DFT results

Q: What does r2SCAN ΔSCF with a full core hole give for the H3CO–Si(NH)(O)–S–Si–H surface dimer under −1% strain?
A: The O 1s shift is 0.57 eV and the Si 2p shift of the left atom is 2.66 eV.

Task: estimate the r2SCAN ΔSCF with a full core hole result for NC–Si–O–Si(O)(O)–OH dimers.
Answer: O 1s shift -0.58 eV and Si 2p shift of the right atom 2.93 eV